Computed values

CsPbO<sub>2</sub> (space group No. 5)
functional: DFT-r2SCAN
formation enthalpy: -1.1 eV/atom

Nd2BiO2 (space group I4/mmm)
functional: r²SCAN+rVV10
formation enthalpy: -2.9 eV/atom

Si<sub>15</sub>As<sub>11</sub> (space group No. 10)
functional: DFT-r2SCAN
shear modulus: 17 GPa
Young's modulus E: 40 GPa

Mg6P3N (space group Ia-3)
functional: DFT-r2SCAN
bulk elastic modulus: 69 GPa

ZnB2S4 (space group I-4)
functional: r²SCAN+rVV10
mean atomic volume: 16 Å³ per atom

Pb4Sn2Sb2O13 (space group C2221)
functional: DFT-r2SCAN
D<sub>calc</sub>: 8.45 g/cc
decomposition energy (negative if stable): -41 meV per atom
cohesion energy: 4.46 eV/atom

KPrCd2S4 (space group P-3m1)
functional: DFT-HSE06
remark: 4f levels left out
computed energy band gap: 2.8 eV

zinc germanium diarsenide (2 1 1) surface (space group No. 112)
functional: r²SCAN+rVV10
surface energy: 0.9 J m-2